Simulation summary

1. Al2GaSb3 (space group Cc, no. 9): r²SCAN+rVV10 Ga phonon band center 163 1/cm, Al phonon band center 280 1/cm, Sb phonon band center 124 1/cm
2. B6Sr (space group Pm-3m, no. 221): DFT (r2SCAN) mean phonon frequency 614 1/cm, TD derived from the average phonon frequency 1178 K, largest gap in the phonon spectrum 115 1/cm, energy of zero-point lattice vibrations 114.2 meV per atom, heat capacity per unit mass at constant volume and 298 K 0.608 J/(g K) [measured: Debye temperature 889 K]
3. Cl6Rb2Se (space group Fm-3m, no. 225): r²SCAN+rVV10 Rb phonon band center 64 1/cm, Se phonon band center 189 1/cm, Cl phonon band center 150 1/cm
4. β-BaP2Zn2: DFT (r2SCAN) Ba phonon band center 70 1/cm, Zn phonon band center 133 1/cm, P phonon band center 241 1/cm
5. Ca3O5Si (space group P6_3mc, no. 186): DFT (r2SCAN) Ca phonon band center 232 1/cm, Si phonon band center 580 1/cm, O phonon band center 437 1/cm
6. β-TeI (space group C2/m): r²SCAN+rVV10 Te phonon band center 98 1/cm, I phonon band center 69 1/cm
7. ordered CaSn0.75Ge0.25N2 (space group R-3m, no. 166): DFT (r2SCAN) Ca phonon band center 238 1/cm, Sn phonon band center 181 1/cm, Ge phonon band center 168 1/cm, N phonon band center 457 1/cm
8. hexagonal Laves phase CaMg2: DFT (r2SCAN) Ca phonon band center 130 1/cm, Mg phonon band center 173 1/cm